First-principles data

[r²SCAN] InGaZnO4 (amorphous, low density, 5.53 g/cm³), O atom (bonded to 1 In, 1 Ga and 2 Zn at 1.91 to 2.24 Å), defect-free, quenched sample 2 (remark: such values missed their lab check; a learned potential made the glass): NQCC C_Q for ¹⁷O = -1.94 MHz, η_Q = 0.55
[ωB97M-V//r2SCAN+rVV10 with a CCSD(T) cluster correction] amorphous SiO2 with 4.1 OH groups per square nanometer, reaction O-H* + (O)2Si(OEt)2* → (O)3Si(OEt)* + EtOH (later ligand exchange; following O-H* + Si(OEt)4 → O-Si(OEt)3* + EtOH and then O-H* + O-Si(OEt)3* → (O)2Si(OEt)2* + EtOH; the grafted Si is bonded to two O of the surface), 1.45 nm² cell (remark: r2SCAN+rVV10 missed its lab check on barriers; may be largely strain; one patch of a glass that a learned potential made): ΔE‡ = 1.87 eV, ΔE‡_rev (adsorbed products) = 0.95 eV